CrNi2Ir (space group I-4m2), (101) surface, ending in half a plane of Ni over Ni and Ir | r²SCAN | workfunction 4.70 eV
Bi2Sn3Te2S4 (space group R-3m, No. 166) | HSE | calculated monolayer band gap 0.55 eV
gold vanadium sulfide AuV2S4 (space group Imm2, No. 44), (010) slab, outermost layer 2 S, subsurface 2 V, from the bulk band edges | HSE | E_vac − E_VBM 6.71 eV
alpha-quartz SiO2 (space group P3221), Zr on Si's site next to interstitial Cu | PBE0 (remark: the host may rearrange around Zr_Si–Cu_i(-1)) | charge-state transition level (+1/−1) referenced to the VBM 5.96 eV
gold chromium sulfide AuCrS2 (space group R-3m, No. 166), (01-15) slab, outermost layer half a layer of Au, subsurface S, from the bulk band edges | HSE | EA 4.15 eV
α-FeP4 (space group P21/c), P vacancy, site 4e at 0.35 0.11 0.15 | r²SCAN with HSE06 band edges (remark: further charges may be stable) | ZPL energy for hole capture by the -1 charge state 1.14 eV | reorganisation energy λ for hole capture by a centre of charge -1 0.11 eV | mean energy of the phonons coupled to hole capture by a centre of charge -1 35 meV | lower-bound estimate of the Huang–Rhys parameter S for hole trapping in charge state -1 3.3 | classical barrier ΔEb for non-radiative hole capture in the -1 charge state 2.29 eV | peak photon energy emitted if hole capture by the -1 charge state is radiative 1.02 eV
(0001)-oriented intermetallic Sc4Pd2CuGa surface (space group R-3m, No. 166), outermost layer half a layer of Cu, subsurface Sc | r²SCAN | workfunction 3.11 eV
cesium thulium zinc selenide CsTmZnSe3 (space group Cmcm, No. 63), Li at the Zn position | r²SCAN+rVV10 with HSE06 band edges (remark: further charges may be stable; 4f levels left out) | charge-state transition level (0/−1) referenced to the VBM 0.23 eV | charge-state transition level (0/−1) under the CBM 2.83 eV
SmCoSi2 (space group Cmcm), (010) surface, ending in Si over Sm | r²SCAN | surface relaxation Δz of the outer Si atoms (relative to the slab center, outward positive) -0.27 Å
Ca2NiN2 (space group I4/mmm), (110) surface, ending in Ca2NiN2 over Ca2NiN2, from the bulk band edges | HSE | E_vac − E_VBM 4.53 eV
monoclinic HfO2 (space group P21/c), C on O's site next to In on Hf's site | HSE (remark: the host may rearrange around C_O–In_Hf(+2)) | metastable charge-state transition level (+2/+1) referenced to the VBM 3.14 eV | metastable charge-state transition level (+2/+1) under the CBM 2.55 eV
Cu3P4S3Br3 (space group Pnma, No. 62), Se at the Br position, Wyckoff position 8d at (0.2, 0.05, 0.84), chemical potentials set by the host's decomposition phases | r²SCAN with HSE06 band edges (remark: further charges may be stable) | defect formation energy at the valence band maximum (q = 0) 0.85 eV | defect formation energy at the valence band maximum (q = -1) 2.16 eV
wadsleyite (Mg2SiO4), (001) slab, outermost layer half a layer of Mg2O8, subsurface Mg, from the bulk band edges | HSE | EA 1.35 eV
chromium phosphide CrP2 (space group C2/m, No. 12), (20-1) slab, outermost layer P, subsurface P and Cr | r²SCAN | E_surf 1.24 J/m²
mercury cadmium telluride HgCd2Te3 (space group Cmc2_1, No. 36), Li at the Hg position, growth conditions most conducive to defect formation | r²SCAN+rVV10 with HSE06 band edges | defect formation energy at the valence band maximum (q = +1) 1.44 eV | defect formation energy at the valence band maximum (q = 0) 0.69 eV | defect formation energy at the valence band maximum (q = -1) 0.73 eV
CuGa2AsS2 (space group I-4m2, No. 119), antisite As on the S sublattice | r²SCAN with HSE06 band edges (remark: further charges may be stable) | number of singly occupied orbitals in the 0 charge state 1 | number of singly occupied orbitals in the -1 charge state 0.00